| Compound | Symmetry | Theory | Result |
|---|---|---|---|
| C12H12N2O5SZn | P-1 | r²SCAN+rVV10 | d_NN(H–O) 0.96 angstrom; d_NN(H–C) 1.08 angstrom; d_NN(N–C) 1.33 angstrom; nearest-neighbour C–C distance 1.36 angstrom; d_NN(O–S) 1.54 angstrom; d_NN(Zn–O) 1.99 angstrom |
| Ba7Al4Ge9 | Fmm2 | DFT (r2SCAN) | d_NN(Al–Ge) 2.46 angstrom; d_NN(Ba–Ge) 3.35 angstrom |
| Sc4MgGe4 | Pnma | DFT (r2SCAN) | nearest-neighbour Ge–Ge distance 2.50 angstrom; d_NN(Mg–Ge) 2.65 angstrom; d_NN(Sc–Ge) 2.67 angstrom |
| Hf5Co2In4 | Pbam | DFT (r2SCAN) | d_NN(Hf–Co) 2.59 angstrom; d_NN(Co–In) 2.76 angstrom; nearest-neighbour Hf–Hf distance 3.05 angstrom |
| Y2PtGa2 | C2/m | DFT (r2SCAN) | d_NN(Pt–Ga) 2.53 angstrom; nearest-neighbour Ga–Ga distance 2.60 angstrom; d_NN(Y–Ga) 3.03 angstrom; d_NN(Y–Pt) 3.05 angstrom |
| Mg2CrF6 | P42/mnm | r²SCAN+U | d_NN(Mg–F) 1.95 angstrom; d_NN(Cr–F) 2.00 angstrom |
| Na2CdAcF8 | Pmmm | DFT (r2SCAN) | d_NN(Cd–F) 2.25 angstrom; nearest-neighbour F–F distance 2.35 angstrom; d_NN(Na–F) 2.40 angstrom; d_NN(Ac–F) 2.49 angstrom |
| KAuPTe3 | C2/m | r²SCAN+rVV10 | nearest-neighbour P–P distance 2.22 angstrom; d_NN(P–Te) 2.44 angstrom; d_NN(Au–Te) 2.58 angstrom; d_NN(K–Te) 3.61 angstrom |
| CePdH4 | Cmcm | DFT (r2SCAN) | d_NN(Pd–H) 1.73 angstrom; d_NN(Ce–H) 2.43 angstrom |
| NaSn2SbCl8 | P2/m | r²SCAN+rVV10 | d_NN(Sb–Cl) 2.63 angstrom; d_NN(Sn–Cl) 2.71 angstrom; d_NN(Na–Cl) 2.77 angstrom |
| ZrRuSi | P-62m | DFT (r2SCAN) | d_NN(Ru–Si) 2.47 angstrom; d_NN(Zr–Si) 2.73 angstrom |
| BaHg6 | Pnma | DFT (r2SCAN) | nearest-neighbour Hg–Hg distance 2.91 angstrom; d_NN(Ba–Hg) 3.54 angstrom |
| La3Rh8Sn | R3m | DFT (r2SCAN) | nearest-neighbour Rh–Rh distance 2.64 angstrom; d_NN(Rh–Sn) 3.03 angstrom; d_NN(La–Rh) 3.07 angstrom |
| B6Sb | R-3m | DFT (r2SCAN) | nearest-neighbour B–B distance 1.72 angstrom; d_NN(B–Sb) 2.17 angstrom |
| Hf2Ta4C3P3 | C2/c | DFT (r2SCAN) | d_NN(Ta–C) 2.23 angstrom; d_NN(Hf–C) 2.28 angstrom; d_NN(Ta–P) 2.58 angstrom |
| Y4Ge2C | Cmce | DFT (r2SCAN) | d_NN(Y–C) 2.37 angstrom; d_NN(Y–Ge) 2.94 angstrom |